Relaxed structures from a DFT study of Cr on W's site in free-standing monolayer WSSe (Janus 2H)

They can include metastable forms and reference structures, such as a clean host or a free molecule. Learned potentials proposed many of the starting structures, and made any amorphous part.

A slab (CrS36Se36W35, net moment 2 μB), relaxed in HSE06:
108
Lattice="19.3317 0 0 -9.6658 16.7417 0 0 0 19" pbc="T T F"
Se 3.212 1.851 7.897
Se 6.441 1.86 7.882
Se 9.661 1.863 7.879
Se 12.88 1.864 7.885
Se 16.098 1.867 7.915
Se 1.604 4.639 7.885
Se 4.828 4.645 7.886
Se -1.612 4.662 7.871
Se 8.05 4.652 7.881
Se 11.271 4.654 7.882
Se 14.491 4.655 7.885
Se -3.224 7.441 7.878
Se 0.004 7.438 7.881
Se 3.223 7.436 7.88
Se 6.443 7.441 7.881
Se 9.662 7.444 7.881
Se 12.883 7.444 7.879
Se -4.828 10.226 7.875
Se -1.605 10.227 7.873
Se 1.616 10.228 7.875
Se 4.838 10.232 7.88
Se 8.057 10.238 7.886
Se 11.276 10.234 7.882
Se -6.428 13.009 7.88
Se -3.211 13.015 7.873
Se 0.007 13.018 7.873
Se 3.226 13.02 7.881
Se 6.45 13.033 7.885
Se 9.669 13.035 7.897
Se -8.028 15.796 7.902
Se -4.814 15.803 7.879
Se -1.604 15.809 7.875
Se 1.61 15.813 7.878
Se 4.822 15.806 7.871
Se -0.021 1.803 7.97
Se 8.094 15.858 7.97
W 9.665 0 9.571
W 12.882 -0.001 9.577
W 16.03 0 9.603
W 1.615 2.8 9.594
W 4.832 2.784 9.581
W 8.051 2.791 9.574
W 11.268 2.792 9.576
W 14.48 2.801 9.587
W -1.651 2.858 9.603
W -3.224 5.587 9.577
W -0.003 5.579 9.578
W 3.217 5.58 9.577
W 6.441 5.581 9.575
W 9.661 5.583 9.574
W 12.882 5.588 9.576
W -4.833 8.371 9.571
W -1.609 8.371 9.57
W 1.615 8.371 9.571
W 4.833 8.371 9.574
W 8.053 8.373 9.575
W 11.275 8.374 9.574
W -6.434 11.151 9.573
W -3.214 11.156 9.568
W 0.005 11.158 9.567
W 3.224 11.158 9.572
W 6.442 11.166 9.577
W 9.671 11.166 9.581
W -8.023 13.932 9.588
W -4.814 13.94 9.572
W -1.602 13.947 9.568
W 1.611 13.95 9.57
W 8.049 13.943 9.595
W 4.832 13.955 9.578
Cr -9.518 16.656 9.61
W -6.411 16.724 9.588
W -3.208 16.738 9.573
S -0.022 1.806 11.048
S 8.091 15.858 11.048
S 3.223 1.851 11.111
S 6.447 1.856 11.103
S 9.66 1.859 11.1
S 12.869 1.861 11.107
S 16.088 1.873 11.114
S 4.831 4.65 11.102
S -1.615 4.69 11.129
S 1.607 4.656 11.113
S 8.051 4.651 11.101
S 11.27 4.654 11.101
S 14.489 4.666 11.107
S -3.222 7.448 11.099
S 0.002 7.446 11.097
S 3.222 7.442 11.101
S 6.442 7.442 11.101
S 9.663 7.443 11.101
S 12.886 7.447 11.1
S -4.822 10.226 11.098
S -1.604 10.229 11.096
S 1.613 10.23 11.097
S 4.832 10.23 11.101
S 8.054 10.233 11.102
S 11.282 10.23 11.103
S -6.414 13.001 11.106
S -3.206 13.012 11.097
S 0.005 13.016 11.096
S 3.218 13.017 11.098
S 6.437 13.021 11.113
S 9.674 13.025 11.112
S -8.002 15.781 11.113
S -4.801 15.796 11.106
S -1.602 15.805 11.098
S 1.604 15.808 11.099
S 4.797 15.796 11.129

A slab (CrS36Se36W35), relaxed in HSE06:
108
Lattice="19.3317 0 0 -9.6658 16.7417 0 0 0 19" pbc="T T F"
Se 0.002 1.822 7.939
Se 3.217 1.855 7.901
Se 6.443 1.859 7.89
Se 9.668 1.86 7.887
Se 12.892 1.859 7.89
Se 16.118 1.855 7.901
Se 4.833 4.647 7.89
Se 8.056 4.649 7.888
Se 11.279 4.649 7.888
Se 14.502 4.647 7.89
Se -1.606 4.651 7.886
Se 1.61 4.651 7.886
Se -3.221 7.439 7.886
Se 0.002 7.441 7.886
Se 3.224 7.439 7.886
Se 6.446 7.439 7.887
Se 9.668 7.44 7.888
Se 12.889 7.439 7.887
Se -4.832 10.23 7.886
Se -1.609 10.23 7.884
Se 1.613 10.23 7.884
Se 4.835 10.23 7.886
Se 8.058 10.232 7.89
Se 11.277 10.232 7.89
Se -6.44 13.022 7.886
Se -3.219 13.02 7.886
Se 0.002 13.021 7.884
Se 3.223 13.02 7.886
Se 6.443 13.022 7.886
Se 9.667 13.028 7.901
Se -8.085 15.829 7.938
Se -4.832 15.807 7.886
Se -1.609 15.811 7.886
Se 1.613 15.811 7.886
Se 4.835 15.807 7.886
Se 8.088 15.829 7.939
Cr 0.002 -0.001 9.596
W 9.668 -0.001 9.58
W -1.613 2.808 9.594
W 1.617 2.808 9.594
W 4.834 2.789 9.586
W 8.057 2.789 9.581
W 11.278 2.789 9.581
W 14.501 2.789 9.586
W -3.219 5.581 9.582
W 0.002 5.583 9.582
W 3.223 5.581 9.582
W 6.445 5.58 9.581
W 9.668 5.579 9.581
W 12.89 5.58 9.581
W -4.831 8.37 9.58
W -1.61 8.371 9.579
W 1.613 8.371 9.579
W 4.835 8.37 9.58
W 8.056 8.37 9.581
W 11.279 8.37 9.581
W -6.44 11.16 9.581
W -3.219 11.159 9.578
W 0.002 11.16 9.577
W 3.223 11.159 9.579
W 6.444 11.16 9.582
W 9.668 11.16 9.586
W -8.039 13.938 9.594
W -4.828 13.948 9.582
W -1.608 13.95 9.578
W 1.611 13.95 9.579
W 4.832 13.948 9.582
W 8.043 13.937 9.594
W -6.424 16.735 9.594
W -3.219 16.739 9.581
W 3.223 16.739 9.582
W 6.428 16.735 9.594
S 0.002 1.828 11.076
S 3.223 1.858 11.115
S 6.448 1.858 11.109
S 9.667 1.858 11.107
S 12.887 1.858 11.109
S 16.113 1.859 11.115
S 8.057 4.649 11.107
S 11.278 4.649 11.107
S -1.608 4.662 11.116
S 1.611 4.662 11.116
S 4.835 4.652 11.109
S 14.5 4.652 11.109
S -3.22 7.442 11.106
S 0.002 7.445 11.106
S 3.224 7.442 11.106
S 6.445 7.44 11.107
S 9.668 7.44 11.107
S 12.89 7.44 11.107
S -4.829 10.229 11.106
S -1.608 10.231 11.105
S 1.612 10.23 11.105
S 4.832 10.229 11.106
S 8.055 10.229 11.109
S 11.281 10.229 11.109
S -6.43 13.015 11.116
S -3.216 13.018 11.105
S 0.002 13.019 11.105
S 3.219 13.018 11.106
S 6.434 13.015 11.116
S 9.668 13.021 11.115
S -8.08 15.826 11.076
S -4.821 15.803 11.116
S -1.607 15.809 11.106
S 1.611 15.809 11.106
S 4.824 15.803 11.116
S 8.084 15.826 11.076

A slab (CrS36Se36W35, charge +2), relaxed in HSE06:
108
Lattice="19.3317 0 0 -9.6658 16.7417 0 0 0 19" pbc="T T F"
Se -0.002 1.787 7.938
Se 3.214 1.859 7.89
Se 6.444 1.856 7.885
Se 9.663 1.857 7.885
Se 12.892 1.863 7.887
Se 16.121 1.854 7.892
Se -1.604 4.643 7.886
Se 1.61 4.637 7.885
Se 4.827 4.644 7.887
Se 11.282 4.647 7.886
Se 14.498 4.645 7.888
Se 8.055 4.653 7.885
Se -3.216 7.433 7.886
Se -0.003 7.434 7.885
Se 3.222 7.441 7.884
Se 6.449 7.438 7.884
Se 9.663 7.439 7.885
Se 12.889 7.445 7.885
Se -4.838 10.23 7.884
Se -1.611 10.234 7.883
Se 1.617 10.227 7.883
Se 4.833 10.23 7.884
Se 8.057 10.239 7.886
Se 11.28 10.232 7.885
Se -6.448 13.034 7.884
Se -3.219 13.02 7.883
Se -0.002 13.019 7.883
Se 3.227 13.027 7.885
Se 6.455 13.029 7.885
Se 9.663 13.028 7.89
Se -8.102 15.838 7.933
Se -4.847 15.808 7.885
Se -1.613 15.816 7.884
Se 1.62 15.81 7.886
Se 4.843 15.809 7.886
Se 8.116 15.85 7.938
W 3.212 0.006 9.586
W 12.896 0.01 9.581
W -1.605 2.792 9.589
W 1.595 2.777 9.587
W 4.838 2.781 9.582
W 8.054 2.798 9.579
W 11.269 2.784 9.58
W 14.512 2.782 9.584
W 0.01 5.569 9.581
W 3.219 5.584 9.58
W 6.435 5.575 9.579
W 9.675 5.575 9.579
W 12.89 5.59 9.581
W 16.105 5.568 9.581
W -4.824 8.365 9.579
W -1.61 8.379 9.579
W 1.604 8.364 9.578
W 4.843 8.365 9.578
W 8.055 8.381 9.579
W 11.269 8.368 9.58
W -6.446 11.175 9.579
W -3.23 11.156 9.578
W 0.01 11.155 9.577
W 3.224 11.171 9.578
W 6.439 11.161 9.58
W 9.676 11.161 9.582
W -4.826 13.947 9.579
W 1.604 13.946 9.579
W 4.848 13.948 9.581
W -1.611 13.96 9.578
W 8.059 13.973 9.587
W 11.267 13.956 9.586
Cr -9.648 16.73 9.568
W -3.236 16.736 9.579
W 0.009 16.736 9.579
W 6.445 16.735 9.589
S -0.003 1.778 11.056
S 3.216 1.862 11.115
S 6.448 1.855 11.109
S 9.66 1.855 11.108
S 12.889 1.865 11.11
S 16.121 1.853 11.117
S 1.614 4.641 11.112
S 4.827 4.645 11.108
S 11.283 4.647 11.108
S 14.495 4.647 11.11
S -1.605 4.65 11.113
S 8.055 4.656 11.107
S -3.215 7.435 11.106
S -0.004 7.435 11.106
S 3.223 7.444 11.106
S 6.45 7.437 11.108
S 9.661 7.438 11.107
S 12.889 7.448 11.108
S -4.839 10.229 11.106
S -1.61 10.237 11.106
S 1.618 10.227 11.106
S 4.83 10.228 11.106
S 8.056 10.239 11.108
S 11.283 10.23 11.109
S -6.444 13.033 11.11
S -3.216 13.018 11.106
S -0.005 13.017 11.106
S 3.224 13.027 11.106
S 6.454 13.024 11.112
S 9.662 13.025 11.115
S -8.106 15.841 11.059
S -4.844 15.806 11.11
S -1.613 15.817 11.106
S 1.619 15.808 11.106
S 4.836 15.806 11.113
S 8.124 15.855 11.056

A slab (CrS36Se36W35, charge -1, net moment 1 μB), relaxed in r2SCAN+rVV10:
108
Lattice="19.4011 0 0 -9.7005 16.8018 0 0 0 19" pbc="T T F"
Se 0 1.878 7.908
Se 3.215 1.859 7.894
Se 6.456 1.862 7.889
Se 9.7 1.862 7.886
Se 12.945 1.863 7.889
Se 16.185 1.86 7.893
Se -1.615 4.685 7.879
Se 1.615 4.685 7.879
Se 4.844 4.663 7.885
Se 8.081 4.659 7.886
Se 11.32 4.659 7.886
Se 14.558 4.663 7.885
Se -3.233 7.475 7.881
Se 0 7.481 7.88
Se 3.234 7.475 7.881
Se 6.464 7.461 7.883
Se 9.701 7.458 7.884
Se 12.938 7.461 7.883
Se -4.853 10.271 7.882
Se -1.618 10.277 7.881
Se 1.618 10.277 7.881
Se 4.853 10.271 7.881
Se 8.081 10.254 7.883
Se 11.321 10.254 7.883
Se 9.701 13.032 7.879
Se -6.475 13.072 7.874
Se -3.241 13.073 7.887
Se 0 13.075 7.883
Se 3.241 13.073 7.886
Se 6.475 13.072 7.874
Se -8.167 15.886 7.949
Se -4.877 15.867 7.887
Se -1.625 15.87 7.887
Se 1.625 15.87 7.887
Se 4.877 15.867 7.886
Se 8.166 15.885 7.948
Cr -0.001 0.131 9.587
W -1.611 2.833 9.586
W 1.61 2.833 9.586
W 4.838 2.799 9.585
W 8.081 2.794 9.583
W 11.32 2.794 9.583
W 14.563 2.799 9.585
W -3.231 5.612 9.58
W 0 5.62 9.579
W 3.232 5.612 9.581
W 6.462 5.595 9.581
W 9.701 5.593 9.582
W 12.939 5.595 9.581
W -4.849 8.403 9.579
W -1.617 8.411 9.578
W 1.617 8.411 9.578
W 4.849 8.403 9.579
W 8.081 8.389 9.58
W 11.321 8.389 9.58
W -6.463 11.205 9.579
W -3.236 11.203 9.579
W 0 11.208 9.579
W 3.236 11.203 9.579
W 6.464 11.205 9.579
W 9.701 11.179 9.582
W 8.102 13.934 9.587
W 11.3 13.934 9.588
W -4.863 14.001 9.583
W -1.618 14.003 9.582
W 1.619 14.003 9.581
W 4.863 14 9.583
W -6.481 16.795 9.591
W -3.248 16.797 9.584
W 0 16.8 9.583
W 3.247 16.797 9.583
W 6.481 16.796 9.591
S -8.169 15.885 11.047
S 8.168 15.886 11.046
S 0 1.886 11.092
S 3.217 1.865 11.113
S 6.458 1.863 11.111
S 9.701 1.862 11.112
S 12.943 1.863 11.111
S 16.184 1.865 11.113
S -1.614 4.694 11.116
S 1.615 4.693 11.116
S 4.843 4.668 11.112
S 8.081 4.661 11.11
S 11.32 4.661 11.11
S 14.558 4.668 11.112
S -3.232 7.477 11.11
S 0 7.484 11.11
S 3.232 7.477 11.11
S 6.462 7.462 11.109
S 9.701 7.459 11.11
S 12.939 7.462 11.109
S -4.85 10.269 11.11
S -1.617 10.275 11.109
S 1.617 10.276 11.109
S 4.851 10.269 11.11
S 8.076 10.253 11.108
S 11.325 10.253 11.108
S 9.7 13.023 11.126
S -6.468 13.062 11.126
S -3.238 13.069 11.109
S 0 13.072 11.111
S 3.238 13.069 11.108
S 6.468 13.062 11.125
S -4.868 15.863 11.117
S -1.623 15.868 11.111
S 1.623 15.868 11.11
S 4.868 15.863 11.117

A slab (CrS36Se36W35, charge -1, net moment 3 μB), relaxed in r2SCAN+rVV10:
108
Lattice="19.4011 0 0 -9.7005 16.8018 0 0 0 19" pbc="T T F"
Se -0.015 1.869 7.944
Se 3.218 1.857 7.891
Se 6.46 1.863 7.882
Se 9.699 1.864 7.879
Se 12.937 1.865 7.885
Se 16.178 1.862 7.917
Se -1.615 4.697 7.864
Se 1.615 4.674 7.879
Se 4.844 4.661 7.884
Se 8.08 4.663 7.88
Se 11.316 4.663 7.882
Se 14.551 4.663 7.884
Se -3.235 7.473 7.875
Se 0.004 7.477 7.876
Se 3.235 7.47 7.876
Se 6.465 7.463 7.88
Se 9.698 7.462 7.879
Se 12.933 7.463 7.877
Se -4.849 10.266 7.871
Se -1.613 10.27 7.87
Se 1.621 10.271 7.872
Se 4.855 10.27 7.877
Se 8.082 10.261 7.883
Se 11.317 10.259 7.879
Se 9.704 13.049 7.883
Se -6.461 13.061 7.871
Se -3.229 13.065 7.873
Se 0.005 13.069 7.871
Se 3.24 13.067 7.881
Se 6.478 13.076 7.88
Se -8.086 15.854 7.904
Se -4.85 15.862 7.879
Se -1.616 15.866 7.875
Se 1.62 15.868 7.88
Se 4.851 15.858 7.871
Se 8.158 15.909 7.987
Cr 0.161 0.027 9.623
W 1.623 2.831 9.59
W 4.842 2.794 9.581
W 8.081 2.796 9.577
W 11.314 2.795 9.579
W 14.546 2.802 9.589
W -1.647 2.894 9.601
W -3.232 5.614 9.577
W -0.001 5.616 9.577
W 3.23 5.611 9.578
W 6.463 5.597 9.577
W 9.698 5.596 9.577
W 12.934 5.6 9.577
W -4.85 8.403 9.572
W -1.615 8.409 9.571
W 1.621 8.409 9.573
W 4.849 8.403 9.575
W 8.081 8.393 9.577
W 11.319 8.392 9.575
W -6.456 11.196 9.573
W -3.228 11.197 9.569
W 0.003 11.203 9.569
W 3.235 11.198 9.574
W 6.461 11.204 9.579
W 9.701 11.189 9.582
W 8.098 13.946 9.596
W 11.322 13.93 9.587
W -4.842 13.992 9.574
W -1.611 13.998 9.57
W 1.617 13.997 9.573
W 4.853 14 9.582
W -6.449 16.788 9.587
W -3.229 16.794 9.576
W -0.001 16.798 9.575
W 3.236 16.796 9.581
W 6.405 16.781 9.607
S 8.15 15.907 11.032
S -0.018 1.878 11.069
S 3.227 1.859 11.113
S 6.465 1.86 11.106
S 9.697 1.862 11.106
S 12.926 1.862 11.112
S 16.17 1.872 11.113
S -1.618 4.726 11.133
S 1.616 4.691 11.118
S 4.845 4.666 11.106
S 8.08 4.663 11.106
S 11.316 4.665 11.105
S 14.55 4.676 11.11
S -3.233 7.481 11.103
S 0.003 7.485 11.103
S 3.233 7.476 11.107
S 6.463 7.464 11.105
S 9.7 7.463 11.106
S 12.937 7.467 11.104
S -4.842 10.265 11.103
S -1.613 10.272 11.101
S 1.616 10.272 11.103
S 4.848 10.267 11.107
S 8.077 10.258 11.106
S 11.327 10.256 11.104
S -6.445 13.048 11.115
S 9.711 13.034 11.127
S -3.224 13.061 11.101
S 0.002 13.065 11.103
S 3.231 13.061 11.104
S 6.463 13.06 11.124
S -8.064 15.836 11.097
S 4.824 15.847 11.136
S -4.836 15.854 11.11
S -1.613 15.861 11.104
S 1.613 15.863 11.104

A slab (CrS36Se36W35, charge -1, net moment 1 μB), relaxed in HSE06:
108
Lattice="19.3317 0 0 -9.6658 16.7417 0 0 0 19" pbc="T T F"
Se 0 1.895 7.907
Se 3.202 1.851 7.902
Se 6.433 1.855 7.893
Se 9.666 1.855 7.89
Se 12.898 1.856 7.892
Se 16.13 1.851 7.901
Se 4.827 4.645 7.889
Se 8.052 4.642 7.89
Se 11.279 4.642 7.89
Se 14.505 4.646 7.889
Se -1.611 4.676 7.882
Se 1.611 4.676 7.882
Se 6.441 7.432 7.887
Se 9.666 7.429 7.887
Se 12.891 7.432 7.886
Se -3.223 7.45 7.884
Se 0 7.459 7.882
Se 3.223 7.45 7.884
Se -4.835 10.233 7.884
Se -1.612 10.241 7.884
Se 1.612 10.241 7.884
Se 4.835 10.233 7.884
Se 8.051 10.213 7.886
Se 11.281 10.213 7.886
Se -6.453 13.023 7.879
Se -3.229 13.025 7.889
Se 0 13.027 7.885
Se 3.229 13.025 7.889
Se 6.453 13.022 7.878
Se 9.666 12.978 7.88
Se -8.132 15.826 7.95
Se -4.854 15.808 7.888
Se -1.618 15.812 7.89
Se 1.617 15.812 7.889
Se 4.854 15.807 7.887
Se 8.132 15.826 7.95
Cr 0 0.136 9.593
W -1.605 2.835 9.587
W 1.605 2.836 9.587
W 4.822 2.789 9.585
W 8.052 2.783 9.582
W 11.28 2.783 9.582
W 14.51 2.789 9.584
W -3.223 5.595 9.58
W 0 5.606 9.578
W 3.223 5.595 9.58
W 6.439 5.574 9.581
W 9.666 5.571 9.581
W 12.893 5.574 9.581
W -4.832 8.373 9.578
W -1.611 8.383 9.577
W 1.611 8.383 9.577
W 4.832 8.373 9.578
W 8.052 8.356 9.579
W 11.28 8.356 9.579
W 9.666 11.133 9.58
W -6.439 11.161 9.578
W -3.224 11.162 9.578
W 0 11.168 9.578
W 3.224 11.162 9.578
W 6.439 11.161 9.577
W -4.844 13.95 9.582
W 4.844 13.95 9.581
W 8.078 13.879 9.585
W 11.254 13.879 9.586
W -1.612 13.952 9.58
W 1.612 13.952 9.58
W -6.449 16.727 9.591
W -3.233 16.735 9.582
W 0 16.739 9.582
W 3.233 16.735 9.582
W 6.449 16.727 9.59
S -8.132 15.825 11.046
S 8.132 15.825 11.045
S 0 1.906 11.098
S 3.204 1.856 11.106
S 6.436 1.855 11.107
S 9.666 1.855 11.108
S 12.896 1.855 11.106
S 16.128 1.856 11.105
S 8.052 4.643 11.106
S 11.28 4.643 11.106
S -1.611 4.687 11.113
S 1.61 4.687 11.113
S 4.827 4.651 11.108
S 14.505 4.651 11.107
S 6.439 7.434 11.105
S 9.666 7.43 11.106
S 12.893 7.434 11.105
S -3.221 7.453 11.105
S 0 7.461 11.106
S 3.221 7.453 11.105
S -4.833 10.232 11.106
S -1.611 10.24 11.105
S 1.611 10.24 11.104
S 4.833 10.232 11.105
S 8.046 10.213 11.103
S 11.286 10.213 11.103
S -6.446 13.011 11.119
S -3.226 13.021 11.104
S 0 13.025 11.106
S 3.226 13.021 11.103
S 6.445 13.012 11.118
S 9.666 12.969 11.122
S -4.844 15.803 11.114
S -1.615 15.81 11.106
S 1.616 15.81 11.106
S 4.844 15.803 11.113

A slab (CrS36Se36W35, charge -2, net moment 2 μB), relaxed in r2SCAN+rVV10:
108
Lattice="19.4011 0 0 -9.7005 16.8018 0 0 0 19" pbc="T T F"
Se -0.011 1.862 7.912
Se 3.215 1.856 7.892
Se 6.458 1.861 7.887
Se 9.697 1.863 7.884
Se 12.932 1.865 7.885
Se 16.159 1.872 7.886
Se -1.615 4.673 7.873
Se 1.609 4.672 7.878
Se 4.841 4.662 7.887
Se 8.078 4.663 7.886
Se 11.315 4.664 7.885
Se 14.548 4.668 7.883
Se -3.233 7.469 7.88
Se 0 7.473 7.881
Se 3.232 7.47 7.882
Se 6.463 7.465 7.884
Se 9.698 7.466 7.885
Se 12.934 7.467 7.882
Se -4.848 10.267 7.88
Se -1.613 10.269 7.879
Se 1.62 10.271 7.879
Se 4.853 10.273 7.883
Se 8.082 10.266 7.886
Se 11.317 10.264 7.883
Se -6.461 13.066 7.873
Se -3.229 13.065 7.881
Se 0.004 13.069 7.879
Se 3.241 13.072 7.886
Se 6.474 13.081 7.874
Se 9.701 13.057 7.886
Se -8.095 15.862 7.914
Se -4.85 15.859 7.878
Se -1.615 15.865 7.882
Se 1.623 15.868 7.882
Se 4.865 15.866 7.873
Se 8.171 15.918 7.972
W 16.125 0.024 9.59
Cr 0.106 0.063 9.6
W 1.614 2.829 9.584
W 4.839 2.794 9.582
W 8.079 2.795 9.581
W 11.312 2.797 9.58
W 14.546 2.804 9.583
W 17.736 2.838 9.585
W -3.226 5.609 9.578
W -0.003 5.611 9.579
W 3.225 5.608 9.58
W 6.46 5.599 9.581
W 9.697 5.598 9.581
W 12.932 5.602 9.579
W -4.847 8.402 9.578
W -1.616 8.407 9.576
W 1.616 8.408 9.577
W 4.847 8.404 9.579
W 8.079 8.397 9.58
W 11.319 8.397 9.579
W -6.456 11.203 9.578
W -3.228 11.198 9.576
W 0.003 11.203 9.576
W 3.233 11.201 9.578
W 6.46 11.214 9.58
W 9.702 11.194 9.583
W 11.326 13.94 9.585
W -4.843 13.994 9.579
W -1.611 13.997 9.577
W 1.617 14 9.578
W 4.858 14.006 9.582
W 8.085 13.952 9.59
W -6.444 16.784 9.584
W -3.232 16.79 9.58
W 0.001 16.797 9.579
W 3.241 16.789 9.579
S 8.164 15.915 11.027
S -0.012 1.868 11.077
S 3.219 1.858 11.106
S 6.461 1.859 11.107
S 9.697 1.862 11.109
S 12.928 1.861 11.106
S 16.152 1.88 11.118
S -1.618 4.688 11.12
S 1.61 4.683 11.117
S 4.841 4.665 11.108
S 8.078 4.663 11.108
S 11.316 4.665 11.108
S 14.551 4.676 11.107
S -3.231 7.473 11.108
S -0.001 7.478 11.107
S 3.23 7.474 11.108
S 6.461 7.466 11.109
S 9.699 7.466 11.108
S 12.937 7.468 11.107
S -4.844 10.266 11.108
S -1.612 10.27 11.107
S 1.617 10.272 11.108
S 4.849 10.272 11.108
S 8.076 10.265 11.107
S 11.325 10.262 11.107
S 9.705 13.047 11.118
S -6.449 13.056 11.121
S -3.225 13.062 11.107
S 0.003 13.066 11.108
S 3.235 13.068 11.105
S 6.462 13.07 11.127
S -8.091 15.858 11.076
S -4.84 15.854 11.117
S -1.613 15.862 11.108
S 1.62 15.865 11.108
S 4.849 15.862 11.127

A slab (CrS36Se36W35), relaxed in HSE06:
108
Lattice="19.3317 0 0 -9.6658 16.7417 0 0 0 19" pbc="T T F"
Se 0 1.794 7.937
Se 3.215 1.857 7.891
Se 6.44 1.861 7.889
Se 9.666 1.862 7.888
Se 12.892 1.861 7.89
Se 16.117 1.857 7.891
Se -1.605 4.641 7.887
Se 1.605 4.641 7.887
Se 4.83 4.649 7.888
Se 14.502 4.649 7.889
Se 8.054 4.652 7.888
Se 11.278 4.652 7.888
Se -3.221 7.438 7.887
Se 0 7.439 7.886
Se 3.221 7.438 7.887
Se 6.444 7.443 7.887
Se 9.666 7.444 7.887
Se 12.888 7.442 7.887
Se -4.836 10.235 7.887
Se -1.612 10.232 7.886
Se 1.612 10.232 7.886
Se 4.836 10.235 7.887
Se 8.056 10.237 7.888
Se 11.276 10.237 7.888
Se -6.45 13.034 7.888
Se -3.224 13.024 7.887
Se 0 13.024 7.887
Se 3.225 13.024 7.887
Se 6.45 13.034 7.888
Se 9.666 13.032 7.891
Se -8.113 15.847 7.937
Se -4.845 15.813 7.888
Se -1.614 15.814 7.888
Se 1.614 15.814 7.888
Se 4.845 15.813 7.888
Se 8.113 15.847 7.937
Cr 0 0.002 9.567
W 3.211 0 9.586
W 6.438 0.001 9.581
W 9.666 0.002 9.581
W 12.894 0.001 9.582
W 16.121 0 9.587
W -1.604 2.782 9.586
W 1.604 2.782 9.586
W 4.828 2.789 9.583
W 8.054 2.791 9.581
W 11.278 2.791 9.581
W 14.503 2.789 9.584
W -3.219 5.576 9.58
W 0 5.578 9.581
W 3.219 5.576 9.58
W 6.442 5.582 9.581
W 9.666 5.583 9.58
W 12.89 5.582 9.581
W -4.833 8.372 9.58
W -1.611 8.37 9.579
W 1.611 8.37 9.579
W 4.833 8.372 9.58
W 8.055 8.375 9.58
W 11.277 8.375 9.58
W -6.447 11.168 9.58
W -3.223 11.163 9.579
W 0 11.162 9.579
W 3.223 11.163 9.58
W 6.447 11.168 9.581
W 9.666 11.169 9.583
W -8.059 13.964 9.586
W -4.836 13.955 9.581
W -1.612 13.953 9.58
W 1.612 13.953 9.58
W 4.836 13.955 9.582
W 8.06 13.964 9.587
S 0 1.787 11.055
S 3.215 1.858 11.114
S 6.442 1.861 11.108
S 9.666 1.862 11.107
S 12.89 1.861 11.108
S 16.117 1.858 11.114
S -1.606 4.645 11.109
S 1.606 4.645 11.109
S 4.831 4.651 11.108
S 8.054 4.652 11.107
S 11.278 4.652 11.107
S 14.501 4.651 11.108
S -3.221 7.44 11.105
S 0 7.44 11.105
S 3.221 7.44 11.105
S 6.444 7.443 11.106
S 9.666 7.444 11.106
S 12.888 7.443 11.106
S -4.835 10.234 11.105
S -1.611 10.232 11.105
S 1.611 10.232 11.105
S 4.835 10.234 11.105
S 8.055 10.235 11.107
S 11.277 10.235 11.107
S -6.447 13.03 11.109
S -3.223 13.023 11.106
S 0 13.022 11.105
S 3.223 13.023 11.106
S 6.447 13.03 11.109
S 9.666 13.031 11.114
S -4.841 15.812 11.109
S -1.614 15.813 11.106
S 1.613 15.813 11.106
S 4.841 15.812 11.11
S -8.12 15.851 11.054
S 8.12 15.851 11.054

A slab (CrS36Se36W35, charge -1, net moment 1 μB), relaxed in HSE06:
108
Lattice="19.3317 0 0 -9.6658 16.7417 0 0 0 19" pbc="T T F"
Se 3.204 1.848 7.901
Se 6.437 1.858 7.887
Se 9.658 1.863 7.884
Se 12.872 1.866 7.885
Se 16.074 1.882 7.881
Se -1.614 4.642 7.878
Se 1.597 4.635 7.886
Se 4.824 4.644 7.891
Se 8.047 4.653 7.887
Se 11.268 4.657 7.885
Se 14.486 4.663 7.885
Se -3.221 7.438 7.882
Se 0 7.433 7.887
Se 3.22 7.435 7.887
Se 6.441 7.444 7.887
Se 9.66 7.449 7.887
Se 12.883 7.449 7.884
Se -4.825 10.227 7.882
Se -1.603 10.226 7.881
Se 1.617 10.229 7.883
Se 4.838 10.237 7.888
Se 8.057 10.244 7.891
Se 11.276 10.24 7.887
Se -6.421 13.009 7.881
Se -3.206 13.014 7.88
Se 0.01 13.019 7.881
Se 3.23 13.027 7.887
Se 6.452 13.043 7.887
Se 9.668 13.045 7.902
Se -8.024 15.795 7.908
Se -4.81 15.8 7.881
Se -1.602 15.809 7.882
Se 1.615 15.814 7.882
Se 4.84 15.82 7.878
Se -0.026 1.786 7.95
Se 8.107 15.872 7.951
W 9.669 -0.001 9.576
W 16.059 0.057 9.586
W 1.596 2.794 9.591
W 4.827 2.783 9.583
W 8.047 2.79 9.578
W 11.263 2.796 9.577
W 14.475 2.806 9.58
W 17.647 2.807 9.586
W -3.219 5.586 9.576
W -0.006 5.573 9.58
W 3.212 5.575 9.58
W 6.437 5.583 9.58
W 9.658 5.586 9.578
W 12.877 5.592 9.577
W -4.83 8.371 9.576
W -1.61 8.369 9.576
W 1.611 8.37 9.577
W 4.831 8.373 9.579
W 8.051 8.378 9.58
W 11.274 8.379 9.579
W -6.431 11.154 9.578
W -3.211 11.156 9.575
W 0.007 11.159 9.575
W 3.224 11.163 9.578
W 6.445 11.175 9.581
W 9.671 11.172 9.583
W -8.012 13.935 9.587
W -4.81 13.939 9.577
W -1.6 13.947 9.575
W 1.614 13.954 9.576
W 4.838 13.963 9.581
W 8.045 13.964 9.591
Cr -9.547 16.674 9.594
W -6.406 16.715 9.587
W -3.208 16.736 9.578
W 3.22 16.739 9.577
S -0.026 1.788 11.046
S 8.105 15.873 11.047
S 3.211 1.848 11.105
S 6.442 1.856 11.106
S 9.658 1.86 11.103
S 12.868 1.862 11.102
S 16.065 1.888 11.122
S 1.599 4.647 11.113
S 4.826 4.647 11.105
S -1.62 4.656 11.117
S 8.048 4.653 11.104
S 11.268 4.657 11.103
S 14.488 4.668 11.102
S -3.221 7.442 11.103
S -0.001 7.439 11.101
S 3.219 7.439 11.103
S 6.44 7.444 11.105
S 9.662 7.448 11.104
S 12.885 7.449 11.103
S -4.821 10.226 11.103
S -1.603 10.228 11.102
S 1.614 10.23 11.103
S 4.834 10.236 11.104
S 8.055 10.241 11.105
S 11.281 10.237 11.106
S -6.411 13.004 11.112
S -3.203 13.012 11.104
S 0.008 13.018 11.102
S 3.224 13.025 11.102
S 6.442 13.036 11.113
S 9.672 13.039 11.106
S -8.014 15.79 11.098
S -4.8 15.794 11.112
S -1.599 15.806 11.103
S 1.612 15.812 11.104
S 4.825 15.819 11.118
